hybrid DFT (HSE06) predicts that the tetragonal Ti2VSn(110) surface in P4/mmm, tetragonal (t_film = 9.3 Å) has a near-Fermi-level density of states (DOS, window half-width ≈ 0.2 eV) of 0.786 states/eV per atom.